Relaxed structures from a DFT study of HNMe2 adsorbed on bare amorphous Al2O3

They can include metastable forms and reference structures, such as a clean host or a free molecule. Learned potentials proposed many of the starting structures, and made any amorphous part.

A slab (Al36C2H13NO57), relaxed in r2SCAN+rVV10 with the first 52 atoms held:
109
Lattice="10.3634 0 0 -0.0736 10.699 0 0 0 31" pbc="T T F"
H 0.559 4.656 5
H 9.607 0.713 5.199
H 5.632 10.403 5.731
O 0.467 5.129 5.829
O 9.748 10.666 5.761
H 9.216 6.821 6.071
O 5.081 10.394 6.52
H 5.85 3.325 6.611
H 1.074 0.032 6.696
O 8.667 6.339 6.703
O 9.895 2.857 6.856
O 7.309 9.059 6.923
O 7.394 1.112 7.008
O 5.21 2.731 7.013
O 2.407 3.369 7.13
Al 9.449 4.684 7.081
Al 1.776 5.05 7.104
O 2.843 6.349 7.106
Al 8.641 10.293 7.097
O 1.708 0.529 7.281
Al 1.059 2.227 7.485
Al 5.694 1.061 7.626
O 7.882 4.029 7.639
O 9.609 8.793 7.656
Al 8.473 2.212 7.85
Al 5.698 9.097 7.78
Al 8.071 7.673 7.858
O 3.776 9.044 8.201
Al 3.864 3.176 8.336
O 0.419 4.942 8.326
O 9.387 0.712 8.424
Al 3.141 7.388 8.432
O 4.031 1.361 8.509
O 6.329 7.542 8.528
Al 2.936 10.63 8.5
O 5.972 10.427 8.972
Al 6.879 4.149 9.114
O 0.801 2.328 9.245
O 5.134 4.168 9.174
Al 10.305 8.272 9.16
O 1.593 7.613 9.329
O 9.011 7.104 9.36
O 7.605 2.534 9.503
O 2.728 4.054 9.619
Al 0.226 0.58 9.739
O 4.096 6.629 9.674
Al 0.954 4.024 9.782
O 1.936 10.629 9.955
O 7.274 5.504 10.122
Al 5.875 6.843 10.183
O 9.971 9.604 10.252
Al 4.009 4.947 10.604
Al 5.885 10.11 10.68
Al 8.946 6.033 10.778
Al 8.093 1.833 10.997
O 10.15 4.617 11
Al 1.827 7.176 11.054
O 6.29 8.395 11.148
O 9.775 1.367 11.179
O 7.242 0.376 11.478
O 0.103 7.344 11.498
O 2.46 5.628 11.616
O 5.21 5.946 11.644
O 4.392 10.533 11.551
O 4.565 3.485 11.711
Al 2.52 10.351 11.693
O 2.534 8.511 11.948
Al 10.086 9.02 11.928
O 2.341 1.485 12.226
O 7.579 2.806 12.414
Al 0.591 1.374 12.523
O 8.521 5.817 12.495
O 0.764 10.311 12.558
Al 3.493 2.627 12.836
Al 6.909 8.345 12.826
O 8.539 9.069 12.775
Al 5.92 3.274 12.856
Al 9.894 4.65 12.887
Al 7.786 10.636 13.14
O -0.003 2.881 13.193
Al 4.844 0.039 13.33
Al 2.392 5.38 13.378
Al 5.131 6.057 13.364
O 4.996 1.805 13.521
O 6.273 9.863 13.597
O 0.718 5.573 13.812
Al 2.682 8.364 13.771
Al 8.723 2.641 13.867
O 2.949 3.859 13.874
O 6.084 4.654 13.933
O 3.536 6.694 13.9
O 6.445 7.087 13.862
O 3.426 9.913 13.969
Al 7.743 5.757 14.144
O 8.659 0.982 14.192
O 8.703 4.241 14.444
O 1.202 8.116 14.591
Al 0.103 6.853 14.917
O 8.777 6.817 15.088
H 2.11 4.736 16.14
H 2.691 6.345 16.609
N 0.609 6.114 16.696
H 10.295 5.359 16.801
C 1.97 5.561 16.839
H 9.652 7.474 17.595
H 0.99 7.982 17.562
C 0.318 7.139 17.72
H 2.142 5.206 17.858
H 0.465 6.742 18.727

A slab (Al36C2H13NO57), relaxed in r2SCAN+rVV10 with the first 52 atoms held:
109
Lattice="10.3634 0 0 -0.0736 10.699 0 0 0 31" pbc="T T F"
H 0.559 4.656 5
H 9.607 0.713 5.199
H 5.632 10.403 5.731
O 0.467 5.129 5.829
O 9.748 10.666 5.761
H 9.216 6.821 6.071
O 5.081 10.394 6.52
H 5.85 3.325 6.611
H 1.074 0.032 6.696
O 8.667 6.339 6.703
O 9.895 2.857 6.856
O 7.309 9.059 6.923
O 7.394 1.112 7.008
O 5.21 2.731 7.013
O 2.407 3.369 7.13
Al 9.449 4.684 7.081
Al 1.776 5.05 7.104
O 2.843 6.349 7.106
Al 8.641 10.293 7.097
O 1.708 0.529 7.281
Al 1.059 2.227 7.485
Al 5.694 1.061 7.626
O 7.882 4.029 7.639
O 9.609 8.793 7.656
Al 8.473 2.212 7.85
Al 5.698 9.097 7.78
Al 8.071 7.673 7.858
O 3.776 9.044 8.201
Al 3.864 3.176 8.336
O 0.419 4.942 8.326
O 9.387 0.712 8.424
Al 3.141 7.388 8.432
O 4.031 1.361 8.509
O 6.329 7.542 8.528
Al 2.936 10.63 8.5
O 5.972 10.427 8.972
Al 6.879 4.149 9.114
O 0.801 2.328 9.245
O 5.134 4.168 9.174
Al 10.305 8.272 9.16
O 1.593 7.613 9.329
O 9.011 7.104 9.36
O 7.605 2.534 9.503
O 2.728 4.054 9.619
Al 0.226 0.58 9.739
O 4.096 6.629 9.674
Al 0.954 4.024 9.782
O 1.936 10.629 9.955
O 7.274 5.504 10.122
Al 5.875 6.843 10.183
O 9.971 9.604 10.252
Al 4.009 4.947 10.604
Al 5.886 10.108 10.68
Al 8.948 6.036 10.78
Al 8.093 1.828 10.993
O 10.149 4.617 11.002
Al 1.832 7.176 11.052
O 6.29 8.393 11.148
O 9.776 1.369 11.178
O 7.248 0.369 11.474
O 0.107 7.342 11.493
O 2.461 5.627 11.619
O 5.209 5.95 11.647
O 4.395 10.535 11.552
O 4.563 3.488 11.715
Al 2.523 10.356 11.686
O 2.545 8.515 11.935
Al 10.095 9.016 11.932
O 2.346 1.489 12.225
O 7.574 2.799 12.407
Al 0.595 1.375 12.52
O 8.524 5.829 12.5
O 0.771 10.315 12.55
Al 3.493 2.629 12.843
Al 6.911 8.341 12.824
O 8.543 9.061 12.776
Al 5.92 3.274 12.856
Al 9.892 4.652 12.89
Al 7.791 10.629 13.135
O 0.002 2.881 13.192
Al 4.847 0.038 13.332
Al 2.39 5.378 13.381
Al 5.131 6.06 13.367
O 4.997 1.805 13.523
O 6.277 9.861 13.593
O 0.718 5.57 13.821
Al 2.679 8.367 13.754
Al 8.723 2.632 13.852
O 2.949 3.86 13.883
O 6.082 4.656 13.934
O 3.531 6.695 13.906
O 6.449 7.087 13.869
O 3.433 9.908 13.975
O 8.668 0.975 14.184
Al 7.743 5.754 14.151
O 8.691 4.23 14.424
O 1.168 8.136 14.523
Al 0.109 6.859 14.921
O 8.789 6.781 15.122
H 1.351 4.274 16.172
H 9.98 4.439 16.48
H 2.812 6.265 16.504
N 0.726 6.21 16.715
C 0.607 4.735 16.823
H 2.093 7.765 17.101
C 2.052 6.679 17.166
H 0.015 6.611 17.324
H 0.773 4.41 17.852
H 2.254 6.352 18.188

A slab (Al36C2H13NO57), relaxed in r2SCAN+rVV10 with the first 52 atoms held:
109
Lattice="10.3634 0 0 -0.0736 10.699 0 0 0 31" pbc="T T F"
H 0.559 4.656 5
H 9.607 0.713 5.199
H 5.632 10.403 5.731
O 0.467 5.129 5.829
O 9.748 10.666 5.761
H 9.216 6.821 6.071
O 5.081 10.394 6.52
H 5.85 3.325 6.611
H 1.074 0.032 6.696
O 8.667 6.339 6.703
O 9.895 2.857 6.856
O 7.309 9.059 6.923
O 7.394 1.112 7.008
O 5.21 2.731 7.013
O 2.407 3.369 7.13
Al 9.449 4.684 7.081
Al 1.776 5.05 7.104
O 2.843 6.349 7.106
Al 8.641 10.293 7.097
O 1.708 0.529 7.281
Al 1.059 2.227 7.485
Al 5.694 1.061 7.626
O 7.882 4.029 7.639
O 9.609 8.793 7.656
Al 8.473 2.212 7.85
Al 5.698 9.097 7.78
Al 8.071 7.673 7.858
O 3.776 9.044 8.201
Al 3.864 3.176 8.336
O 0.419 4.942 8.326
O 9.387 0.712 8.424
Al 3.141 7.388 8.432
O 4.031 1.361 8.509
O 6.329 7.542 8.528
Al 2.936 10.63 8.5
O 5.972 10.427 8.972
Al 6.879 4.149 9.114
O 0.801 2.328 9.245
O 5.134 4.168 9.174
Al 10.305 8.272 9.16
O 1.593 7.613 9.329
O 9.011 7.104 9.36
O 7.605 2.534 9.503
O 2.728 4.054 9.619
Al 0.226 0.58 9.739
O 4.096 6.629 9.674
Al 0.954 4.024 9.782
O 1.936 10.629 9.955
O 7.274 5.504 10.122
Al 5.875 6.843 10.183
O 9.971 9.604 10.252
Al 4.009 4.947 10.604
Al 5.887 10.108 10.68
Al 8.947 6.037 10.779
Al 8.093 1.829 10.994
O 10.147 4.615 11.001
Al 1.831 7.176 11.051
O 6.292 8.393 11.148
O 9.776 1.369 11.178
O 7.248 0.369 11.475
O 0.107 7.343 11.493
O 2.462 5.628 11.617
O 5.208 5.952 11.649
O 4.396 10.535 11.55
O 4.564 3.489 11.715
Al 2.524 10.355 11.687
O 2.545 8.514 11.936
Al 10.094 9.017 11.932
O 2.347 1.489 12.223
O 7.575 2.8 12.408
Al 0.597 1.376 12.518
O 8.522 5.831 12.499
O 0.771 10.315 12.55
Al 3.494 2.629 12.841
Al 6.911 8.34 12.824
O 8.543 9.062 12.778
Al 5.921 3.275 12.857
Al 9.888 4.649 12.888
Al 7.789 10.629 13.138
O 0.001 2.878 13.193
Al 4.847 0.039 13.33
Al 2.39 5.376 13.377
Al 5.129 6.061 13.371
O 4.998 1.805 13.522
O 6.275 9.86 13.593
O 0.716 5.572 13.81
Al 2.677 8.369 13.755
Al 8.723 2.632 13.857
O 2.945 3.858 13.881
O 6.081 4.656 13.935
O 3.526 6.693 13.912
O 6.449 7.087 13.87
O 3.429 9.911 13.969
O 8.661 0.975 14.19
Al 7.743 5.754 14.151
O 8.694 4.232 14.423
O 1.169 8.14 14.529
Al 0.106 6.858 14.91
O 8.789 6.783 15.122
H 1.035 4.188 16.155
H 1.843 6.346 16.627
N 0.833 6.223 16.656
H 9.827 4.65 16.824
C 0.539 4.795 16.912
H 0.583 8.126 17.518
H 9.574 7.02 17.706
C 0.297 7.095 17.725
H 0.879 4.503 17.908
H 0.676 6.794 18.704

A slab (Al36C2H13NO57), relaxed in r2SCAN+rVV10 with the first 52 atoms held:
109
Lattice="10.3634 0 0 -0.0736 10.699 0 0 0 31" pbc="T T F"
H 0.559 4.656 5
H 9.607 0.713 5.199
H 5.632 10.403 5.731
O 0.467 5.129 5.829
O 9.748 10.666 5.761
H 9.216 6.821 6.071
O 5.081 10.394 6.52
H 5.85 3.325 6.611
H 1.074 0.032 6.696
O 8.667 6.339 6.703
O 9.895 2.857 6.856
O 7.309 9.059 6.923
O 7.394 1.112 7.008
O 5.21 2.731 7.013
O 2.407 3.369 7.13
Al 9.449 4.684 7.081
Al 1.776 5.05 7.104
O 2.843 6.349 7.106
Al 8.641 10.293 7.097
O 1.708 0.529 7.281
Al 1.059 2.227 7.485
Al 5.694 1.061 7.626
O 7.882 4.029 7.639
O 9.609 8.793 7.656
Al 8.473 2.212 7.85
Al 5.698 9.097 7.78
Al 8.071 7.673 7.858
O 3.776 9.044 8.201
Al 3.864 3.176 8.336
O 0.419 4.942 8.326
O 9.387 0.712 8.424
Al 3.141 7.388 8.432
O 4.031 1.361 8.509
O 6.329 7.542 8.528
Al 2.936 10.63 8.5
O 5.972 10.427 8.972
Al 6.879 4.149 9.114
O 0.801 2.328 9.245
O 5.134 4.168 9.174
Al 10.305 8.272 9.16
O 1.593 7.613 9.329
O 9.011 7.104 9.36
O 7.605 2.534 9.503
O 2.728 4.054 9.619
Al 0.226 0.58 9.739
O 4.096 6.629 9.674
Al 0.954 4.024 9.782
O 1.936 10.629 9.955
O 7.274 5.504 10.122
Al 5.875 6.843 10.183
O 9.971 9.604 10.252
Al 4.009 4.947 10.604
Al 5.885 10.11 10.68
Al 8.949 6.034 10.779
Al 8.093 1.83 10.994
O 10.152 4.617 11.004
Al 1.83 7.176 11.053
O 6.289 8.395 11.148
O 9.776 1.368 11.179
O 7.244 0.372 11.476
O 0.106 7.343 11.497
O 2.458 5.628 11.621
O 5.21 5.946 11.645
O 4.393 10.535 11.551
O 4.564 3.485 11.71
Al 2.522 10.354 11.69
O 2.539 8.514 11.94
Al 10.09 9.018 11.93
O 2.343 1.488 12.226
O 7.574 2.803 12.407
Al 0.593 1.374 12.522
O 8.527 5.827 12.498
O 0.768 10.313 12.556
Al 3.493 2.629 12.839
Al 6.91 8.345 12.825
O 8.541 9.067 12.775
Al 5.919 3.276 12.855
Al 9.895 4.653 12.894
Al 7.787 10.633 13.138
O -0.001 2.88 13.194
Al 4.845 0.04 13.33
Al 2.392 5.382 13.384
Al 5.132 6.06 13.364
O 4.997 1.806 13.521
O 6.274 9.863 13.595
O 0.72 5.562 13.838
Al 2.679 8.368 13.76
Al 8.72 2.637 13.855
O 2.958 3.864 13.879
O 6.083 4.656 13.932
O 3.537 6.7 13.898
O 6.449 7.088 13.864
O 3.427 9.913 13.97
Al 7.745 5.759 14.144
O 8.66 0.98 14.189
O 8.695 4.236 14.426
O 1.191 8.118 14.566
Al 0.109 6.85 14.938
O 8.784 6.801 15.106
H 2.421 5.095 16.242
H 0.121 4.219 16.531
H 2.725 6.821 16.529
N 0.716 6.218 16.744
C 2.166 5.952 16.869
H 9.233 5.301 17.143
C 10.289 5.052 17.204
H 0.491 7.003 17.353
H 2.432 5.718 17.903
H 0.209 4.776 18.223
